Computed values

N on O's site near the interface of amorphous Al2O3 on amorphous In3GaZn2O8 (6.9 Å into the amorphous In3GaZn2O8 from interface 1, at a site bonded to 1 Ga + 1 In + 2 Zn) was studied in r²SCAN (remark: one site in one model; a metastable level in HSE06; the glass itself may hold the carrier; includes a wider rearrangement of the stack; not converged with the cell's size; its depth differs with its charge; the same calculation in HSE06 missed its lab check), where its thermodynamic charge-state transition energy (+5/+4) measured from the valence band top of amorphous In3GaZn2O8 equals 0.74 eV and its thermodynamic charge-state transition energy (+4/+3) measured from the valence band top of amorphous In3GaZn2O8 equals 0.52 eV.

Within r²SCAN, nitrogen on the oxygen site near the interface of a-HfO2 on a-In3GaZn2O8 (6.4 Å into the amorphous In3GaZn2O8 from interface 1, at a site bonded to 1 Ga + 2 In + 1 Zn) (remark: one site in one model; a metastable level in HSE06; the glass itself may hold the carrier; includes a wider rearrangement of the stack; not converged with the cell's size; its depth differs with its charge; the same calculation in HSE06 missed its lab check) is found to have a thermodynamic charge-state transition energy (+4/+3) measured from the valence band top of amorphous In3GaZn2O8 of 0.48 eV.